{"formula": "pyrostilpnite silver thioantimonite", "xc": "r2SCAN", "occupied S 3p band centre relative to the VBM [eV]": -2.95}
{"formula": "Fe2InI8", "sg": "Cm", "xc": "r2SCAN+U+rVV10", "occupied I 5p band centre relative to the VBM [eV]": -1.82}
{"formula": "tetragonal UCs2Br5Cl", "sg": "I4mm, #107", "xc": "r2SCAN+U", "occupied Br 4p band centre relative to the VBM [eV]": -1.92, "chlorine 3p occupation number per atom": 5.4, "occupied Cl 3p band centre relative to the VBM [eV]": -2.61}
{"formula": "monoclinic Fe2AsI8", "sg": "Cm, #8", "xc": "r2SCAN+U+rVV10", "occupied I 5p band centre relative to the VBM [eV]": -1.81}
{"formula": "monoclinic LaKRb2Cl6", "sg": "P2_1/c, #14", "xc": "r2SCAN+rVV10", "occupied La 4f band centre relative to the VBM [eV]": -0.37, "chlorine 3p occupation number per atom": 5.6, "occupied Cl 3p band centre relative to the VBM [eV]": -0.61}
{"formula": "monoclinic Ag2BaSiTe3Se", "sg": "Cm, #8", "xc": "r2SCAN+rVV10", "occupied Te 5s band centre relative to the VBM [eV]": -11.71, "tellurium 5p occupation number per atom": 4.7, "occupied Te 5p band centre relative to the VBM [eV]": -3.18, "selenium 4p occupation number per atom": 4.8, "occupied Se 4p band centre relative to the VBM [eV]": -3.59}
{"formula": "monoclinic CoTl2Br4", "sg": "P2_1/m, #11", "xc": "r2SCAN+U+rVV10", "occupied Br 4p band centre relative to the VBM [eV]": -1.70}
{"formula": "orthorhombic Bi2BaTe4", "sg": "Cmcm, #63", "xc": "r2SCAN+rVV10", "occupied Te 5s band centre relative to the VBM [eV]": -10.18, "tellurium 5p occupation number per atom": 4.7, "occupied Te 5p band centre relative to the VBM [eV]": -1.64}